| Crystal | Space group | Case | Functional | Remark | Result |
|---|---|---|---|---|---|
| Ge(111), with one H on each top Ge atom, after replacing 7.2 H per nm² by Br | - | reaction H(surface) + HBr(g) → Br(surface) + H2(g), 1.25 nm² cell | rev-vdW-DF2//r2SCAN+rVV10 | r2SCAN+rVV10 missed its lab check on metals | mean reaction energy (from zero up to this coverage) -0.81 eV; mean reaction energy (from 4.8 per nm² up to this coverage) -0.69 eV |
| In-Ga-O in the amorphous phase (In:Ga at. ratio 2:1) | - | In atom (bonded to 5 O; 3.95 Å from the defect) at an O vacancy holding one H (charge -1; as H on metal; the missing O was bonded to 2 In and 2 Ga; nearest metals In at 1.6 Å, In at 2.0 Å, Ga at 2.2 Å, Ga at 3.0 Å and Ga at 3.3 Å) | DFT-r2SCAN | such values missed their lab check, which had only other elements; a learned potential made the glass; it may ionize in a larger cell; metals trap two of the electrons, and in HSE06 such forms are almost never as stable as charge +1; includes a lasting rearrangement of the glass | quadrupole coupling C_Q of ¹¹⁵In -401 MHz; field-gradient asymmetry η 0.15 |
| HfSiO4 | I41/amd | Pt interstitial (Pt(i)) | r2SCAN with HSE06 band edges | a lower state may be missing; spin-orbit coupling matters here, and is left out; less sure for a partly filled d or f shell; an unsure finite-size correction; a charge may not be stable; the host's gap may be too narrow | transition level above valence band (+4/+3) 1.35 eV; transition level below conduction band (+4/+3) 5.89 eV; transition level above valence band (+3/+2) 1.57 eV; transition level below conduction band (+3/+2) 5.68 eV |
| ordered Hf0.5Zr0.5O2 | Pc | Sr incorporated on the Hf sublattice adjacent to W incorporated on the Hf sublattice (SrHf–WHf), chemically ordered alloy, most stable configuration at every charge state | DD-r2SCAN | not checked against measurements | relaxation volume (charge 0) 8.9 Å³; slope of the formation energy with tensile biaxial strain in the (001) plane (charge 0) -174 meV/%; slope of the formation energy with tensile strain under uniaxial stress along [100] (charge 0) -54 meV/% |
| BN | F-43m | C incorporated on the B sublattice adjacent to a B vacancy defect (CB–VB), charge 0, spin 1, about Cs symmetry, nucleus: N with 3 B at 1.51 to 1.52 Å, 2.75 Å from the atom with the most spin, mean of 2 alike | DFT-HSE06 | - | net p spin on the atom (in its PAW sphere) 0.387 electrons |
| SrF2(1 1 1) surface | Fm-3m | fluorite-structured 16.7 Å slab, 1×1 lateral cell, relaxed, interplanar gap at the cut 1.67 Å, F outermost top and bottom, F atom at a depth of 1.64 Å below the outermost atom | DFT-r2SCAN | - | outward displacement from the bulk site -0.02 Å; lateral displacement from the bulk site 0.00 Å; Bader charge -0.86 e; shortest F-Sr distance 2.486 Å |
| MgO | - | Rh incorporated on the Mg sublattice (RhMg), net spin moment: 1 μB for charge +2, 0 μB for charge +1 | DD-r2SCAN | such values missed their lab check | vertical emission energy if radiative (electron capture at charge +2) 5.93 eV; vertical photoionization energy (electron release from charge +1) 8.17 eV; vertical emission energy if radiative (hole capture at charge +1) 0.45 eV; vertical photoionization energy (hole release from charge +2) 2.69 eV |
| product complex of the gas-phase abstraction Ru(EtCp)2 + F → Ru(cyclo[C(CH2CH2)CHCHCHCH])(EtCp) + HF | - | total electron spin 1/2 | ωB97M-V//ωB97X-D3(BJ) | not checked against measurements | enthalpy at 298 K relative to the separated reactants -170.7 kJ/mol |
| GaN | - | As incorporated on the N sublattice adjacent to Mn incorporated on the Ga sublattice (AsN–MnGa), charge 0, spin 2, about C3v symmetry, nucleus: As with 3 Ga at 2.30 Å and 1 Mn at 2.31 Å, part of the defect, 2.31 Å from the atom with the most spin | r2SCAN on HSE06 geometries | the isotropic part lacks core polarization; in a test radical the isotropic part was over 25% off the all-electron value | isotropic ⁷⁵As hyperfine coupling a -42.7 MHz; axial ⁷⁵As hyperfine coupling b (A∥ = a + 2b) -16.5 MHz |
| RhSi | Pnma | dissolved Ru, rich limits set by the pure elements or spontaneous vacancies, ignoring other compounds | PBEsol on r2SCAN geometries | the same calculation in r2SCAN missed its lab check | equilibrium activation energy of diffusion by Rh vacancies, from its most stable site (Rh-rich) 5.72 eV; equilibrium activation energy of diffusion by Rh vacancies, from its most stable site (Si-rich) 3.95 eV |
| ordered Ga0.75Al0.25P | P-43m | B interstitial (B(i)), ordered alloy | G0W0@r2SCAN + r2SCAN relaxation energies | a lower state may be missing; a charge may not be stable; not converged with the cell's size; not checked against measurements | transition level above valence band (+3/+1) 0.24 eV; transition level above valence band (+1/0) 1.74 eV; transition level above valence band (0/-1) 1.71 eV |
| MoO2Cl2 adsorbed on bare anatase TiO2(001) | - | coverage 0.78 per nm², intact | ωB97M-V//r2SCAN+rVV10 | not checked against measurements; partly dissociated, with a bond stretched by over 18%; the real surface's reconstruction is left out; the surface is metastable, as it has a lower form; a bond of the surface opens | adsorption energy (negative if bound) -3.40 eV |
| Ir(111), with a quarter layer of O in fcc hollows (2×2) | - | Cl atom (bonded to 2 Ir of the surface) of reacted SiMe2Cl2 (split into C2H6ClSi (on Ir and O) and Cl (on Ir)), coverage 0.98 per nm² | r2SCAN ΔSCF on r2SCAN+rVV10 geometries | not checked against measurements; other products may be lower | core-level Cl 2p3/2 binding-energy shift (relative to Cl bonded to Si in gaseous SiMe2Cl2, after adding the adsorbate-free surface's work function) -1.97 eV; initial-state part of the Cl 2p3/2 shift (relative to Cl bonded to Si in gaseous SiMe2Cl2, after adding the adsorbate-free surface's work function) 1.59 eV; final-state (screening) part of the Cl 2p3/2 shift (relative to Cl bonded to Si in gaseous SiMe2Cl2, after adding the adsorbate-free surface's work function) -3.56 eV |
| the first transition state in the aqueous cleavage of the Si-O bond of SiF3-OSi(OH)3 (a cluster model of SiO2) by OH⁻ | - | 6 further explicit waters, etchant at 1 mol/L, associative path; at this point: Si-O forms | ωB97M-V/SMD//B3LYP-D4 | - | Si-O Wiberg bond order (bond to the leaving group) 0.81; intrinsic atomic orbital charge on the central Si 2.10 e; intrinsic atomic orbital charge on the leaving O -1.02 e; Si-O Wiberg bond order (forming bond) 0.08 |
| OH-covered m-ZrO2(001) with 7.5 nm⁻² bridge-bonded OH, after one-for-one F-for-OH exchange of 1.9 OH nm⁻² | - | reaction OH(surface) + HF(g) → F(surface) + H2O(g), periodic surface cell, 1.07 nm² in area | HSE06//r2SCAN+rVV10 | not checked against measurements | mean reaction energy (from zero up to this coverage) -0.51 eV; mean reaction energy (from 0.9 per nm² up to this coverage) -0.50 eV |
| ruthenium(0001) carrying a quarter monolayer of oxygen in hcp hollows, (2×2) | - | band of the bend of CH bonded to two C and Ru (the 3rd highest in wavenumber of 7 such; 2 modes per cell) at the reacting site after the step RuCp2 → Ru(C5H5)* + C5H5*, computational cell 1.0 nm² in area | DFT-PBEsol | such values missed their lab check in r2SCAN+rVV10; the product may have lower forms | harmonic wavenumber (intensity-weighted mean) 1204 cm-1 |
| Si3N4(0001) (β phase, OH: 6.0 nm⁻², NH: 6.0 nm⁻²) | - | surface O atom (bonded to Si, and to Mo of the adsorbate; accepting an H bond from N; level with the adsorbate-free surface's top heavy atom) beside intact adsorbed MoF6, coverage = 0.67/nm2 | r2SCAN on r2SCAN+rVV10 geometries | the surface is metastable, as it has a lower form; a bond of the surface opens | Bader charge of O (ground state) -1.34 e; Bader charge of O (with the core hole, counting its charge) -0.83 e |
| encounter complex for gas-phase conversion of TiH3Br and SiH4 into TiH4 and SiH3Br by ligand exchange | - | in the singlet electronic state | ωB97M-V//ωB97X-D3(BJ) | not checked against measurements | enthalpy at 298 K relative to the separated reactants -26.0 kJ/mol |
| Pd cluster with 4 atoms on Ag(111) | - | most stable cluster geometry obtained, surface reaction not included | r2SCAN+rVV10 | this method missed its lab check; rests on an intact structure that is metastable against reacting with the surface | binding energy per atom against isolated adatoms (positive if bound) 0.48 eV; energy to detach one atom as an isolated adatom 0.76 eV; binding energy per atom against free atoms (positive if bound) 3.55 eV; energy to split into adsorbed clusters of 2 and 2 atoms 1.06 eV |
| elementary step Al(CH3CH(CH2)CH3)(Cp)* → Al(Cp)* + CH3CH(CH2)CH3* on the Al/Rh termination of RhAl(110) | - | - | harmonic transition-state theory on optB88-vdW//rev-vdW-DF2 | the same calculation in rev-vdW-DF2 missed its lab check on barriers; an adsorbate's ring lies on the surface, and has nearly left its metal | log10 of the forward rate constant in s⁻¹ (200 °C) 4.7; log10 of the forward rate constant in s⁻¹ (300 °C) 6.4; log10 of the forward rate constant in s⁻¹ (400 °C) 7.5 |
| interstitial H near the interfaces of Hf0.5Zr0.5O2 on an interfacial SiO2 layer on Si(001) | - | 0.7 Å into the amorphous SiO2 from interface 2, the first interface of SiO2 with Hf0.5Zr0.5O2, bonded to 1 O at charge +1, bonded to 1 Hf + 1 Zr at charge -1 | HISS | one site in one model; one charge is only metastable; the H stays a proton, with its electrons on the stack's own atoms; its depth differs with its charge; the same calculation in HSE06 missed its lab check | transition level above valence band of Si (0/-1) -0.44 eV |
| SiI on the Si/Ti-terminated C54 TiSi2(131) surface (a < b < c setting) | - | - | r2SCAN+rVV10//rev-vdW-DF2 | the same calculation in rev-vdW-DF2 missed its lab check; some starts fell apart, so it may be short-lived | formation energy (against SiH4(g), HI(g) and H2(g)) -2.43 eV |
| CH2F2 adsorbed on Rh(100) | - | - | r2SCAN+rVV10//rev-vdW-DF2 | the same calculation in rev-vdW-DF2 missed its lab check | adsorption energy (negative if bound) -0.34 eV; formation energy (against HF(g), CH4(g) and H2(g)) 1.48 eV |
| H-decorated •Ge≡Ge_3 center in the near-interface region of a SiO2/Ge(001) stack | - | Ge side of interface 2, d = 1.0 Å | DFT-r2SCAN | one site in one model; a lower structure may be missing; not checked against measurements | passivation reaction energy (negative if exothermic) exchanging atoms with H2 molecules (Fermi level at mid-gap of Ge) -0.38 eV |